Simulation summary

harmonic transition-state theory on rev-vdW-DF2 gives the reaction Al(CH3)3Br* → Al(CH3)2Br* + CH3* on W(110) (remark: this method missed its lab check on barriers; a bond is so stretched that an adsorbate may be little more than its pieces; a reactant or product has no intact minimum) a log10 of the rate constant of the forward reaction in s⁻¹ at 200 °C of 12.4, a log10 of the rate constant of the forward reaction in s⁻¹ at 300 °C of 12.4 and a log10 of the rate constant of the forward reaction in s⁻¹ at 400 °C of 12.5.
harmonic transition-state theory on r2SCAN+rVV10//rev-vdW-DF2 gives the elementary step CHCHCH* + * → CHCHC* + H* on RuAl(100) with Al termination (remark: the same calculation in rev-vdW-DF2 missed its lab check on barriers) a log10 of the rate constant of the forward reaction in s⁻¹ at 200 °C of -2.5, a log10 of the rate constant of the forward reaction in s⁻¹ at 300 °C of 0.2, a log10 of the rate constant of the forward reaction in s⁻¹ at 400 °C of 2.1 and a log10 of the site-normalized backward rate constant in s⁻¹ at unit coverages, 300 °C of 7.7.
r2SCAN with semicore states predicts that an O atom (bonded to 3 Ga and 1 Zn at 1.87 to 2.27 Å) in non-crystalline Ga-Zn oxide of metal composition Ga:Zn = 1:1 (undefected host, quenched structure no. 1) (remark: such values missed their lab check; a learned potential made the glass) has a C_Q(¹⁷O) of -1.58 MHz.
PBEsol gives tetragonal (P42/nmc) HfO2 with Zr on 50% of the cation sites, with the dopants filling adjacent cation planes in turn, normal to the polar phase's b axis (stress-free, Hf16Zr16O64 cell) a theoretical Eg (counting any defect levels) of 4.23 eV.
HSE06 predicts that v_{Al} in theta-alumina (charge -2, spin 1/2, on the Al site with 4 O at a mean 1.77 Å, about Cs symmetry, nucleus: Al with 6 O at 1.80 to 2.09 Å, part of the defect, 6.34 Å from the atom with the most spin) (remark: the isotropic part lacks core polarization) has a ²⁷Al Fermi contact coupling A_iso of -0.04 MHz and a b(²⁷Al) = (A∥ − A_iso)/2 of 0.07 MHz.
harmonic transition-state theory on RPBE//rev-vdW-DF2 predicts that bond cleavage in SiBrN(CH3)2* yielding N(CH3)2* and SiBr* on a hexagonal MoSi2(10-11) surface terminated by Si atoms (remark: the saddle has no imaginary mode on a rigid slab; the surface itself rearranges) has a log10 of the rate constant of the forward reaction in s⁻¹ at 200 °C of 9.7, a log10 of the rate constant of the forward reaction in s⁻¹ at 300 °C of 10.3, a log10 of the rate constant of the forward reaction in s⁻¹ at 400 °C of 10.7 and a log10 of the site-normalized backward rate constant in s⁻¹ at unit coverages, 300 °C of 7.3.
PBEsol on rescaled r2SCAN geometries gives a freestanding 1.12 nm (111) film of AlIr (space group Pm-3m, cubic) (13-layer slab, Al-terminated on both sides) (remark: this method missed its lab check on elements' work functions) a Φ of 4.73 eV.
HSE06 predicts that wurtzite GaN with Mg on 37.5% of the cation sites and W on 12.5% of the cation sites (stress-free, one quasi-random Ga24Mg18W6N48 cell, single domain) (remark: the same calculation in r2SCAN+rVV10 missed its lab check) has a piezoelectric strain constant d33 of 10.9 pm/V, a piezoelectric strain constant d31 of -3.2 pm/V, a piezoelectric strain constant d15 of -2.8 pm/V and a d33,f piezo coefficient of a clamped thin film (c-axis direction) of 8.07 pm/V.
B2GP-PLYP-D3(BJ)//ωB97X-D3(BJ) gives the gas-phase dissociation Si5H12 → Si(SiH3)3 + SiH3 (remark: not checked against measurements) a 0 K bond dissociation energy of 3.10 eV.
r2SCAN+rVV10 gives Ni_6 cluster on low-cristobalite SiO2(101) with 4.9 single silanol groups per square nanometre (remark: this method missed its lab check; reactions weren't searched for, so a lower one may exist) an energy of a surface-bond-breaking form relative to the ground-state intact form of -1.36 eV.
LAK on r2SCAN geometries gives a Ga atom (bonded to 6 O; to 5 O without the defect; 2.58 Å from the defect) at interstitial H (charge -1; as a hydroxyl; nearest metals Ga at 2.4 Å, Ga at 2.4 Å, Ga at 2.6 Å, In at 2.9 Å and In at 3.1 Å) in non-crystalline In-Ga oxide of metal composition In:Ga = 1:1 (remark: such values missed their lab check; a learned potential made the glass; it may ionize in a larger cell; metals trap two of the electrons, and in HSE06 such forms are almost never as stable as charge +1; includes a lasting rearrangement of the glass) a ⁷¹Ga C_Q of -4.2 MHz.
HSE06-D3(BJ)//r2SCAN+rVV10 predicts that the reaction Al(SCH3)* + F* + CH3SH(g) → Al(SCH3)2* + HF(g) at a top Al atom (originally bonded to 5 F) on α-AlF3(01-12) at its fivefold-coordinated site (1.92 nm² slab cell) (remark: not checked against measurements; a state may be metastable) has a reaction energy of ligand uptake of 0.95 eV.
DLPNO-CCSD(T)/CBS//B3LYP-D4 plus ωB97M-V/SMD solvation predicts that the reaction of H2O with GeH(GeH3)(SiH3)2 in water to give GeH(OH)(GeH3)(SiH3) and SiH4 (1 M undissociated species in pure water, implicit solvent only) (remark: checked against only a few measurements) has a G(products) − G(reactants) at 25 °C of 11.7 kJ mol⁻¹.
r2SCAN + a Boltzmann size-effect model gives hexagonal niobium disilicide ((0001) surface orientation, [11-20] transport direction, no grain boundaries, purely diffuse surface scattering) (remark: not checked against measurements; its bulk resistivity comes from a calculation that missed its lab check) a resistivity at 295 K for a film thickness of 5 nm of 53.8 micro-ohm cm, a resistivity at 295 K for a film thickness of 10 nm of 46.9 micro-ohm cm and a resistivity at 295 K for a film thickness of 20 nm of 43.3 micro-ohm cm.
ωB97M-V/SMD//B3LYP-D4 with no outer waters predicts that the aqueous conversion of [InCl4(H2O)2]⁻ (distorted octahedral, singlet) to [InCl4]⁻ (tetrahedral, singlet) (any H2O consumed or released counted as liquid water) (remark: not checked against measurements) has a change in standard Gibbs free energy at 25 °C of -12.0 kJ mol⁻¹.
a collision-limit estimate on CCSD(T)//PBE0-D3(BJ) predicts that the gas-phase reaction SnCl4(OH2) → SnCl4 + H2O (remark: not checked against measurements; at the collision or kT/h limit) has a log10 of the upper limit to the high-pressure-limit rate constant (s⁻¹) at 200 °C of 13.0.
r2SCAN gives an O atom (bonded to 1 In, 1 Ga and 2 Zn at 1.83 to 2.34 Å) in amorphous mixed oxide of indium, gallium and zinc in the atomic proportions 5:1:6 (undefected host, quenched structure no. 2) (remark: such values missed their lab check; a learned potential made the glass) a C_Q(¹⁷O) of -1.85 MHz and an electric-field-gradient (EFG) asymmetry η of 0.32.
r2SCAN on HSE06 geometries predicts that the v_{O}-Mg_{In} associate in c-indium oxide (charge +2, spin 1/2, on the In site with 6 O at a mean 2.19 Å, about C1 symmetry, nucleus: In with 6 O at 2.11 to 2.27 Å, 2.27 Å from the atom with the most spin) (remark: the isotropic part lacks core polarization) has a Fermi contact hyperfine parameter a of ¹¹⁵In of -61.7 MHz and an anisotropic ¹¹⁵In hyperfine interaction constant b (A∥ = a + 2b) of -1.90 MHz.
HSE06 on r2SCAN geometries predicts that an In atom (neighbours O at 2.07, 2.16, 2.20, 2.24, 2.24 and 2.49 Å; nearest metal Zn at 2.89 Å; 3.56 Å from the defect) at interstitial H (charge 0; as H on metal; nearest metals Zn at 1.8 Å, Zn at 1.8 Å, In at 3.6 Å, In at 3.6 Å and Zn at 3.6 Å) in non-crystalline In-Zn oxide of metal composition In:Zn = 1:1 (remark: a learned potential made the glass; this method's Ga and In couplings were 30 to 70% too small in two measured radicals; the isotropic part lacks core polarization; this form is never the stable one in HSE06) has an isotropic ¹¹⁵In HFCC of -23.8 MHz, an A_min(¹¹⁵In) (hyperfine principal value of smallest magnitude) of -23.5 MHz, a ¹¹⁵In hyperfine coupling tensor principal component (intermediate in magnitude) of -23.8 MHz and a principal hyperfine parameter Aii of ¹¹⁵In (largest in magnitude) of -24.1 MHz.
r2SCAN+rVV10 predicts that a vacuum-separated ZrO2 (101) slab containing 5 cation planes and constructed from the tetragonal structure (space group P42/nmc) (NH3 adsorbed on both surfaces at 3 per 45 Å² each, indexed to lattice parameters 3.6, 3.6 and 5.2 Å) (remark: not checked against measurements; it may have no barrier to the lower form; only metastable) has an interlayer relaxation between cation layers 1 and 2 relative to the bulk (numbered from the surface, averaged over both faces) of 0.9 % and an interlayer relaxation between cation layers 2 and 3 relative to the bulk (numbered from the surface, averaged over both faces) of 0.5 %.
PBEsol on r2SCAN geometries gives vacancy-assisted Zr migration in NiAl (nickel monoaluminide) (space group Pm-3m, cubic) (replacing aluminum, paired with a vacancy on the Al sublattice, rich limits from elemental solids or vacancy formation energy falling to zero, secondary compounds ignored) (remark: the same calculation in r2SCAN missed its lab check; an upper bound; diffusion in real samples may be far faster) a Q with thermal equilibrium vacancies (Ni-rich limit) of 2.55 eV and a Q with thermal equilibrium vacancies (Al-rich limit) of 3.66 eV.
r2SCAN+rVV10 predicts that SiH2(NHtBu)2 adsorbed on bare InP(110) (intact molecule, surface coverage 0.68 nm^-2) has a distortion energy of the surface on adsorption of 0.25 eV, a distortion energy of the adsorbate, E_dist,ads of 0.36 eV, an interaction energy between the deformed adsorbate and the deformed surface of -1.94 eV and a non-local dispersion part of the adsorption energy of -0.61 eV.
ωB97X-D3(BJ) predicts that gaseous SF2Cl (name: chlorodifluorosulfur) has a zero-point energy correction of 0.172 eV.
PBE0-D3(BJ) gives the gas-phase reaction AgCl(vtms) → AgCl + SiMe3(vinyl) (vtms: vinyltrimethylsilane) (remark: not checked against measurements) a BDE at 298 K of 129.5 kJ mol⁻¹ and a reaction entropy change at 298 K, 1 bar of 153 J/(mol K).